Simulation summary

| Crystal | Space group | Case | Method | Remark | Core-level B 1s binding-energy shift (relative to the perfect crystal) [eV] | Initial-state part of the B 1s shift (relative to the perfect crystal) [eV] | Final-state (screening) part of the B 1s shift (relative to the perfect crystal) [eV] |
|---|---|---|---|---|---|---|---|
| boron nitride (BN) | F-43m, No. 216 | vanadium incorporated on the boron sublattice, charge +2, atom: B with 4 N at 1.53 to 1.59 Å, 2.6 Å from the defect | r2SCAN ΔSCF | such values missed their lab check, which had only other elements | 1.53 | 1.60 | -0.07 |